Simulation summary

When TiW₂NbO₈ (Pmmm, #47) is calculated with PBE, the DOS near EF (about ±0.4 eV) is 0.469 states/eV per atom. When HfGe (Cmcm) is calculated with PBEsol, the DOS near EF (about ±0.4 eV) is 0.354 states/eV per atom. We ran r2SCAN on ordered Co₂Si₀.₇₅Ge₀.₂₅ (Pm, #6) (AFM, alternating (010) planes) and found that its DOS near EF (about ±0.4 eV) is 0.735 states/eV per atom, its spin polarization near EF is -0.78 % and its highest spin magnetic moment among all atomic sites is 1.194 Bohr magnetons. We ran PBEsol on MoCrSb₄ (P2, #3) (lattice parameters set to MoCrBi₄ values) and found that its DOS near EF (about ±0.4 eV) is 0.756 states/eV per atom and its highest spin magnetic moment among all atomic sites is 3.097 Bohr magnetons. We ran PBEsol on Mo9PtTiCu (P4mm) and found that its DOS near EF (about ±0.4 eV) is 0.837 states/eV per atom. We ran PBEsol on RuCuCo (P3m1, #156) and found that its DOS near EF (about ±0.4 eV) is 1.094 states/eV per atom and its highest spin magnetic moment among all atomic sites is 1.504 Bohr magnetons. We ran r2SCAN on Ta₂N₂PCl (Pc, #7) and found that its DOS near EF (about ±0.4 eV) is 0.255 states/eV per atom. When GeSi₅C₅Sn (P3m1, #156) ((0001) in-plane biaxial strain of -2.4%) is calculated with LDA, the DOS near EF (about ±0.4 eV) is 0.149 states/eV per atom. When C14 Laves phase NbFe₂ (P6₃/mmc, #194) ((0001) in-plane biaxial strain of +2%) is calculated with RPBE, the DOS near EF (about ±0.4 eV) is 1.290 states/eV per atom, the spin polarization near EF is -3.45 % and the highest spin magnetic moment among all atomic sites is 1.911 Bohr magnetons. When NbSSe (P-6m2) (-3% uniaxial strain along [0001]) is calculated with PBE+D3(BJ) (remark: doubtful), the DOS near EF (about ±0.4 eV) is 0.696 states/eV per atom. We ran LDA on TaMo₃S₈ (P6̄m2, #187) and found that its DOS near EF (about ±0.4 eV) is 0.174 states/eV per atom. We ran PBEsol on Ir₅Ni₃Ge₄ (Pmm2, #25) (at 2 gigapascals) and found that its DOS near EF (about ±0.4 eV) is 0.574 states/eV per atom. We ran PBE on Zr₄SiC (Imma, #74) and found that its DOS near EF (about ±0.4 eV) is 0.664 states/eV per atom. When TbIrSi2 (Immm) (-3% uniaxial strain along [100]) is calculated with PBE (remark: doubtful), the DOS near EF (about ±0.4 eV) is 1.345 states/eV per atom and the spin polarization near EF is -72.51 %. We ran PBEsol on ordered V₅Sn₁.₅Si₁.₅ (P6̄2m, #189) ((101̄0) in-plane biaxial strain of -2.4%) and found that its DOS near EF (about ±0.4 eV) is 0.853 states/eV per atom, its strain energy is 15.34 meV/atom and its average in-plane stress (tensile positive) is -6.831 GPa. When Sn₆As₃I₂Cl (C2/m, #12) is calculated with r2SCAN, the DOS near EF (about ±0.4 eV) is 0.109 states/eV per atom. We ran LDA on Sc₂Ge₂Te₅ (P3m1, #156) (ordered P3m1 structure with 29% unlike-atom pairs) and found that its DOS near EF (about ±0.4 eV) is 0.420 states/eV per atom. When Zr₃Mn₈Si (P3m1, #156) (+1.2% [0001] uniaxial strain) is calculated with PBEsol, the DOS near EF (about ±0.4 eV) is 1.210 states/eV per atom, the spin polarization near EF is 1.43 %, the highest spin magnetic moment among all atomic sites is 0.739 Bohr magnetons, the strain energy is 1.069 meV/atom and the stress along the uniaxial loading direction (positive for tension) is 2.378 GPa. When Nb₅N₆ (P6₃/mcm, #193) ((0001) in-plane biaxial strain of +3%, no out-of-plane cell relaxation) is calculated with PBEsol, the DOS near EF (about ±0.4 eV) is 0.334 states/eV per atom, the strain energy is 39.55 meV/atom and the average in-plane stress (tensile positive) is 18.34 GPa. We ran PBEsol on Rh₅Ga₂As (Pbam, #55) ((100) in-plane biaxial strain of +1.5%, no out-of-plane cell relaxation) and found that its DOS near EF (about ±0.4 eV) is 0.556 states/eV per atom and its average in-plane stress (tensile positive) is 7.044 GPa. When SnGa₄Te₇ (P3̄m1, #164) is calculated with LDA, the DOS near EF (about ±0.4 eV) is 0.442 states/eV per atom. When Zr₂SnMoSe₈ (P2/m, #10) is calculated with rVV10, the DOS near EF (about ±0.4 eV) is 0.411 states/eV per atom. We ran LDA on HfZrTi₂Te₈ (P2/m, #10) (remark: doubtful) and found that its DOS near EF (about ±0.4 eV) is 0.404 states/eV per atom. We ran LAK on AuNiSe₂ (Amm2, #38) (at 6 gigapascals) (remark: doubtful: it relaxed to a cell whose proportions differ from the given one's by over 8%) and found that its DOS near EF (about ±0.4 eV) is 0.686 states/eV per atom.